Simulation summary

Formula & Symmetry & Case & Theory & ¹³C isotropic hyperfine parameter a_iso [MHz] & Anisotropic ¹³C HFC A_aniso (A∥ = A_iso + 2A_aniso) [MHz] & Voronoi spin population of the atom [electrons] & s-orbital spin population in the atom's PAW sphere [electrons] & PAW-sphere p spin population of the atom [electrons] \\
\hline
C & Fd-3m & oxygen–vacancy pair, charge 0, spin 1, about C3v symmetry, nucleus: C with 3 C at 1.49 to 1.50 Å, with the most spin, mean of 3 alike & HSE & 135 & 27.8 & 0.523 & 0.046 & 0.307 \\
4H-SiC & P6_3mc & complex of an oxygen interstitial defect and chlorine replacing carbon, 4H polytype, charge 0, spin 1/2, on the quasi-cubic site of C, about Cs symmetry, nucleus: C with 4 Si at 1.85 to 1.89 Å, 1.85 Å from the atom with the most spin, mean of 2 alike & HSE & 59.4 & 1.93 & 0.037 & 0.008 & 0.007 \\